DFT results

Q: What does PBEsol give for polar orthorhombic (Pca21) ZrO2 ((101) film at +3% biaxial strain, single domain, axis 1 the long one and 3 along the polarization as counted from fluorite) (remark: not checked against measurements; functionals disagree widely)?
A: The stress-form piezoelectric constant (e33) is -2.49 C/m².

Task: estimate the r²SCAN+rVV10 result for yttrium-doped wurtzite Al₀.₇₅Sc₀.₂₅N (16.7% of cation sites) (stress-free, one quasi-random Al28Sc12Y8N48 cell, single domain) (remark: not checked against measurements).
Answer: stress-form piezoelectric constant (e33) 2.54 C/m², stress-form piezoelectric constant (e31) -0.77 C/m², stress-form piezoelectric constant (e15) -0.31 C/m² and substrate-clamped piezoelectric coefficient (e31,f) -2.45 C/m²